Simulation summary

crystal	space group	case	method	volume [Å³/atom]
Y$_{4}$MgCdGe$_{4}$	P4/mbm	-	DFT-r2SCAN	22.4
Pd$_{5}$AgTe	P4/mmm	-	DFT-r2SCAN	17.2
GeSiS$_{4}$	P2$_{1}$/c	-	DFT-r2SCAN	27.8
Hf$_{3}$Zn$_{2}$Ga$_{10}$Al	P4mm	-	r2SCAN+rVV10	16.4
Hf$_{6}$C$_{5}$	C2/m	spin-restricted	DFT-r2SCAN	13.7
strontium arsenate	R$\bar{3}$m	-	DFT-r2SCAN	13.9
LuScO$_{2}$I$_{2}$	C2/m	-	r2SCAN+rVV10	23.6
LiCuIn$_{2}$Se$_{4}$	I$\bar{4}$	-	DFT-r2SCAN	25.3